DFT results

## Ge₄SSeTe₂ (No. 160)
HSE06 results
calculated bandgap: 0.57 eV

## Hf₂SnSiO₈ (No. 35)
LDA+U results
calculated bandgap: 2.85 eV